Formula & System & Theory & Minimum intra-cluster Mn-Mn bond length [Å] & Minimum distance to surface Ru atoms [Å] & sum of the Bader charges of the cluster atoms [e] & net Hirshfeld spin moment of the cluster [Bohr magnetons] & Cluster–support adhesion energy, E_adh (gas-phase cluster fixed in the adsorbed geometry as reference, positive for binding) [eV] \\
\hline
Mn_2 cluster on the clean RuAl(110) surface & energetically preferred flat adsorption geometry & PBEsol & 3.05 & 2.39 & 0.64 & 8.2 & 7.19 \\